With DFT-r2SCAN, we obtain for LaAgSb2 (P4/nmm) a ΔE(O*) − ΔE(OOH*) computed with r2SCAN of -2.93 eV.